Computed values

According to DFT-r2SCAN, Ca₂Pd₄AlSn₃ [P4̄m2] has an ε2^inter(3 eV) of 4.9 and an ε2^inter(5 eV) of 5.9. According to DFT-r2SCAN, UGeSe [I4/mmm] has an ε2^inter(0.5 eV) of 23, an ε2^inter(0.75 eV) of 22, an ε2^inter(1 eV) of 46, an ε2^inter(1.25 eV) of 27, an ε2^inter(1.5 eV) of 16 and an ε2^inter(2 eV) of 12. According to DFT-r2SCAN, MgPdCuAu [Pmmm] has an ε2^inter(0.5 eV) of 51, an ε2^inter(0.75 eV) of 38, an ε2^inter(1 eV) of 43, an ε2^inter(1.25 eV) of 34, an ε2^inter(1.5 eV) of 25 and an ε2^inter(2 eV) of 13. According to DFT-r2SCAN, ZrRhCu₂ [I4̄m2] has an ε2^inter(3 eV) of 16 and an ε2^inter(5 eV) of 11.